Simulation summary

Crystal & Space group & Functional & Critical temperature T$_c$ (Coulomb pseudopotential μ* = 0.10) [K] & Critical temperature T$_c$ (Coulomb pseudopotential μ* = 0.16) [K] \\
\hline
CaNi3AgB & P6/mmm & r²SCAN & 0.00 & 0.00 \\